Computed values

r²SCAN gives the (130) surface of Ti2Zn2In (Cmmm) a surface energy per unit area of 1.54 J/m^2.